Computed values

Compound	Space group	Theory	Remark	Result
ZnSb2	I4122, #98	Boltzmann equation in r²SCAN+rVV10	without scattering by electrons	maximum-to-minimum directional phonon thermal conductivity ratio at room temperature from vdW-corrected r²SCAN 1.38; lowest directional κ_L at room temperature (r2SCAN+vdW) 1.96 W m-1 K-1; BTE-calculated mean phonon thermal conductivity κ_ph at room temperature using the r²SCAN functional 2.21 W m-1 K-1
Ag2BeSnTe4	I-42m, #121	Boltzmann equation in r²SCAN+rVV10	without scattering by electrons	maximum-to-minimum directional phonon thermal conductivity ratio at room temperature from vdW-corrected r²SCAN 1.47; lowest directional κ_L at room temperature (r2SCAN+vdW) 1.49 W m-1 K-1; BTE-calculated mean phonon thermal conductivity κ_ph at room temperature using the r²SCAN functional 1.96 W m-1 K-1
InGeTe	R-3m, #166	Boltzmann equation in r²SCAN+rVV10	without scattering by electrons	maximum-to-minimum directional phonon thermal conductivity ratio at room temperature from vdW-corrected r²SCAN 7.87; lowest directional κ_L at room temperature (r2SCAN+vdW) 1.70 W m-1 K-1
CrSI	Pmmn	Boltzmann equation in r²SCAN+rVV10	without scattering by spins	maximum-to-minimum directional phonon thermal conductivity ratio at room temperature from vdW-corrected r²SCAN 15.3; 300 K lattice thermal conductivity (LTC) in the lowest-κ direction from r2SCAN Boltzmann transport calculations 0.98 W m-1 K-1; BTE-calculated mean phonon thermal conductivity κ_ph at room temperature using the r²SCAN functional 9.00 W m-1 K-1
ordered CdSnSb1.5As0.5	C2, #5	Boltzmann equation in r²SCAN+rVV10	without scattering by electrons	maximum-to-minimum directional phonon thermal conductivity ratio at room temperature from vdW-corrected r²SCAN 1.09; lowest directional κ_L at room temperature (r2SCAN+vdW) 4.19 W m-1 K-1; BTE-calculated mean phonon thermal conductivity κ_ph at room temperature using the r²SCAN functional 4.43 W m-1 K-1
Tm2GeTe	R-3m, #166	Boltzmann equation in r²SCAN+rVV10	without scattering by electrons; metallic, and in good metals electrons carry most of the heat; the lattice part leaves out scattering by electrons, so may be too high	maximum-to-minimum directional phonon thermal conductivity ratio at room temperature from vdW-corrected r²SCAN 1.15; lowest directional κ_L at room temperature (r2SCAN+vdW) 12.17 W m-1 K-1; BTE-calculated mean phonon thermal conductivity κ_ph at room temperature using the r²SCAN functional 13.38 W m-1 K-1
Ge2Se3	R-3m, #166	Boltzmann equation in r²SCAN+rVV10	without scattering by electrons; metallic, and in good metals electrons carry most of the heat; the lattice part leaves out scattering by electrons, so may be too high	maximum-to-minimum directional phonon thermal conductivity ratio at room temperature from vdW-corrected r²SCAN 4.91; 300 K lattice thermal conductivity (LTC) in the lowest-κ direction from r2SCAN Boltzmann transport calculations 0.81 W m-1 K-1; BTE-calculated mean phonon thermal conductivity κ_ph at room temperature using the r²SCAN functional 2.91 W m-1 K-1
GdBiTe3	R3m, #160	Boltzmann equation in r²SCAN+rVV10	without scattering by spins	maximum-to-minimum directional phonon thermal conductivity ratio at room temperature from vdW-corrected r²SCAN 2.86; 300 K lattice thermal conductivity (LTC) in the lowest-κ direction from r2SCAN Boltzmann transport calculations 0.91 W m-1 K-1; BTE-calculated mean phonon thermal conductivity κ_ph at room temperature using the r²SCAN functional 2.04 W m-1 K-1